Computed values

Interstitial Ti in diamond cubic Si (Fd-3m) (charge +2, spin 1, about C3v symmetry) was studied in r2SCAN on HSE06 geometries, where its net spin on all the Si atoms equals 0.77 electrons and its net spin on all the Ti atoms equals 1.23 electrons.